Computed values

Compound & Space group & System & Method & Remark & Result \\
\hline
monoclinic InGa$_2$Se$_3$ & C2/m & in the unit cell of InGa$_2$Te$_3$ & PBEsol+D3(BJ) & - & computed direct gap E$_g$,dir 0.420 eV \\
orthorhombic Pd$_6$AgAl$_2$ & Fmmm & - & DFT (PBEsol) & - & θ$_D$^el 308.6 K \\
rhombohedral CrFe$_5$Pd & R3m & - & DFT (PBEsol) & - & density of states within about 0.2 eV of the Fermi energy 1.375 states/eV per atom; spin polarization around the Fermi energy 2.77 %; largest on-site spin moment 2.437 μ_B \\
hexagonal NaInAsH & P6$_3$mc & - & TPSSh & - & computed band gap E$_g$ 1.52 eV \\
Pt2Mo-type VNi$_2$ & Immm & +3.6% biaxial strain in (001), no Poisson relaxation & optB86b-vdW & - & computed band gap E$_g$ 0.00 eV \\
trigonal GeSb$_4$S$_7$ & P$\bar{3}$m1 & - & r2SCAN+rVV10 & - & V/N 23.5 Å³ per atom \\
RhCu3Al3 & R3m & - & MACE-MPA-0 (machine-learned potential) & without LO-TO splitting & maximum zone-center phonon frequency (no LO-TO splitting) 316 cm⁻¹ \\
tetragonal CoPd$_4$Ni$_2$Cu & P4mm & - & MGGAC & - & magnetic moment 0.60 μB per atom \\
orthorhombic CuAgC$_4$N$_6$ & Amm2 & - & OFR2 & - & computed direct gap E$_g$,dir 2.503 eV \\
rhombohedral LaH$_2$Br & R$\bar{3}$m & - & vdW-DF2 & - & C$_{33}$ 34.73 GPa; C$_{44}$ 9.56 GPa; Poisson's ratio from the Hill-averaged bulk and shear moduli 0.240 \\
Cu2MnSiSSe3 & Cm & - & LC-ωPBE & - & magnetic moment 0.62 μB per atom \\
AgInTeSe & Pc & P1 order with 50% unlike pairs & HSE03 & - & computed band gap E$_g$ 0.48 eV \\
Li3BrI2 & Imm2 & - & DFT (PBEsol) & - & K$_0$ 18 GPa \\
GaB3P2Sb2 & Amm2 & - & optPBE-vdW & - & density of states within about 0.2 eV of the Fermi energy 0.129 states/eV per atom \\
trigonal NbVI$_6$ & P$\bar{3}$1m & +1.5% [11$\bar{2}$0] uniaxial strain & HSE06+D3(BJ) & - & largest on-site spin moment 2.552 μ_B \\
trigonal Al$_3$Ga$_3$Sb$_4$As$_2$ & P3m1 & - & PET-OMat-S (machine-learned potential) & without LO-TO splitting & maximum zone-center phonon frequency (no LO-TO splitting) 343 cm⁻¹ \\